First-principles data

CdHgS2 in P-4m2 was studied in GGA-PBEsol, where its transverse acoustic velocity vT in polycrystalline form equals 1.631 km/s and its ΘD (elastic) equals 187.0 K.

AlGa2N3 in I-4m2 ((001) in-plane biaxial strain of -0.5%) was studied in GGA-PBEsol, where its transverse acoustic velocity vT in polycrystalline form equals 4.571 km/s and its ΘD (elastic) equals 680.1 K.

Within GGA-PBEsol, ZnGeN2 in R-3m (-1% biaxial strain in the (0001) plane) is found to have a transverse acoustic velocity vT in polycrystalline form of 3.844 km/s and a ΘD (elastic) of 606.9 K.

Within GGA-PBEsol, Co3NiSi8 in Pm-3m is found to have a transverse acoustic velocity vT in polycrystalline form of 3.937 km/s and a ΘD (elastic) of 564.4 K.

CuAu-ordered InGaP2 in P-4m2 was studied in GGA-PBEsol, where its transverse acoustic velocity vT in polycrystalline form equals 2.986 km/s and its ΘD (elastic) equals 350.1 K.

Hg2TeSe in P-4m2 was studied in GGA-PBEsol, where its transverse acoustic velocity vT in polycrystalline form equals 1.293 km/s and its ΘD (elastic) equals 137.0 K.

Within GGA-PBEsol, BeZnSeTe in P3m1 (-1.5% biaxial strain in the (0001) plane) is found to have a transverse acoustic velocity vT in polycrystalline form of 2.537 km/s and a ΘD (elastic) of 302.3 K.

Within PET-OMAD-S (machine-learned potential), RbCsBr2 in P4/mmm is found to have a transverse acoustic velocity vT in polycrystalline form of 1.296 km/s and a ΘD (elastic) of 122.2 K.

Within LDA, Y4PS3 in Pm-3m is found to have a transverse acoustic velocity vT in polycrystalline form of 3.540 km/s and a ΘD (elastic) of 430.2 K.

La3KCs2S6 in C2/m was studied in GGA-PBEsol, where its transverse acoustic velocity vT in polycrystalline form equals 2.290 km/s and its ΘD (elastic) equals 242.5 K.

Ir3Ag in Pm-3m was studied in PET-OMAD-S (machine-learned potential), where its transverse acoustic velocity vT in polycrystalline form equals 2.417 km/s and its ΘD (elastic) equals 329.6 K.

Tl2MgY3 in P-3m1 was studied in PET-OMAD-S (machine-learned potential), where its transverse acoustic velocity vT in polycrystalline form equals 1.862 km/s and its ΘD (elastic) equals 209.1 K.

Within PET-OMAD-S (machine-learned potential), Ag3Mg2Li in P-3m1 is found to have a transverse acoustic velocity vT in polycrystalline form of 1.753 km/s and a ΘD (elastic) of 228.7 K.

AlScYN3 in P3m1 ((0001) in-plane biaxial strain of -2%) was studied in GGA-PBEsol, where its transverse acoustic velocity vT in polycrystalline form equals 5.194 km/s and its ΘD (elastic) equals 774.3 K.

Within GGA-PBEsol, wurtzite BP in P63mc is found to have a transverse acoustic velocity vT in polycrystalline form of 7.390 km/s and a ΘD (elastic) of 1067 K. In experiments on BP (F-43m), the Debye temperature is 985 K.

ZnMgO2 in Cm was studied in PET-OMAD-S (machine-learned potential), where its transverse acoustic velocity vT in polycrystalline form equals 3.103 km/s and its ΘD (elastic) equals 455.8 K.

Within PET-OMAD-S (machine-learned potential), Y2MgB6 in R-3m is found to have a transverse acoustic velocity vT in polycrystalline form of 5.437 km/s and a ΘD (elastic) of 796.7 K.

β-cristobalite SiO2 in I-42d ((001) in-plane biaxial strain of +3%) was studied in GGA-PBEsol, where its transverse acoustic velocity vT in polycrystalline form equals 3.647 km/s and its ΘD (elastic) equals 469.7 K. In experiments on unstrained SiO2 (amorphous), the transverse speed of sound is 3700 m/s. In experiments on unstrained SiO2 (α-quartz, P3121), the Debye temperature is 558 K (low-temperature limit).

Al3GaN4 in P-4m2 (uniaxial [001] strain of +3%) was studied in GGA-PBEsol, where its transverse acoustic velocity vT in polycrystalline form equals 5.352 km/s and its ΘD (elastic) equals 800.4 K.

Within GGA-PBEsol, GaAlSb2 in P-4m2 is found to have a transverse acoustic velocity vT in polycrystalline form of 2.479 km/s and a ΘD (elastic) of 267.2 K.

Al4ZnMgO8 in F-43m was studied in GGA-PBEsol, where its transverse acoustic velocity vT in polycrystalline form equals 4.998 km/s and its ΘD (elastic) equals 782.9 K.

beta-BeO was studied in GGA-PBEsol, where its transverse acoustic velocity vT in polycrystalline form equals 6.639 km/s and its ΘD (elastic) equals 1138 K. In experiments on BeO (P63mc), the Debye temperature is 1173 K (approximate). In experiments on BeO (wurtzite, P63mc), the transverse speed of sound is 7.279 km/s (298 K, Hill average from single-crystal constants, ultrasonic pulse).

AlGaP2 in P3m1 (uniaxial [0001] strain of +1%) was studied in GGA-PBEsol, where its transverse acoustic velocity vT in polycrystalline form equals 3.854 km/s and its ΘD (elastic) equals 466.5 K.

WMo3 in Fm-3m was studied in PET-OMAD-S (machine-learned potential), where its transverse acoustic velocity vT in polycrystalline form equals 2.798 km/s and its ΘD (elastic) equals 375.5 K.

CdS in P63/mmc was studied in GGA-PBEsol, where its transverse acoustic velocity vT in polycrystalline form equals 1.656 km/s and its ΘD (elastic) equals 205.6 K. Experiment gives CdS (wurtzite, P63mc) a transverse speed of sound of 1.84 km/s and a Debye temperature of 219.32 K (from elastic constants).

SnSiO4 in I41md was studied in GGA-PBEsol, where its transverse acoustic velocity vT in polycrystalline form equals 4.043 km/s and its ΘD (elastic) equals 623.9 K.

Within PET-OMAD-S (machine-learned potential), ZnMg3O4 in Cm is found to have a transverse acoustic velocity vT in polycrystalline form of 3.417 km/s and a ΘD (elastic) of 501.1 K.

AlWC2 in P-6m2 was studied in GGA-PBEsol, where its transverse acoustic velocity vT in polycrystalline form equals 3.445 km/s and its ΘD (elastic) equals 509.7 K.

GaSb (uniaxial [001] strain of +1%) was studied in GGA-PBEsol, where its transverse acoustic velocity vT in polycrystalline form equals 2.354 km/s and its ΘD (elastic) equals 254.3 K. As measured, unstrained GaSb (F-43m) has a transverse speed of sound of 2.52 km/s. As measured, unstrained GaSb (zincblende, F-43m) has a Debye temperature of 266 K (300 K).